First-principles data

1. Ru(0001), with a full layer of H in fcc hollows, surface Ru atom (bonded to 2 H and 9 Ru, and to N of the adsorbate; 0.1 Å above the adsorbate-free surface's top heavy atom; one of 2 alike) beside intact adsorbed NH2, coverage 0.99 per nm²: PBEsol ΔSCF on r2SCAN+rVV10 geometries (remark: at best metastable, as a reacted form is lower; a bond of the surface opens) BE(Ru 3d5/2) relative to the Fermi edge with single-line experimental calibration 279.98 eV, Ru 3d5/2 BE shift from the substrate signal -0.01 eV
2. pristine RuAl(110), surface Ru atom (bonded to H, 6 Al and 4 Ru, and to C and Zn of the adsorbate; 0.2 Å above the adsorbate-free surface's top heavy atom; one of 2 alike) beside intact adsorbed ZnEt2, coverage 1.00 per nm²: PBEsol ΔSCF on r2SCAN+rVV10 geometries (remark: its lab check passed, but had no case like this; its calibration, in a metal, may not carry over; at best metastable, as a reacted form is lower) BE(Ru 3d5/2) relative to the Fermi edge with single-line experimental calibration 278.97 eV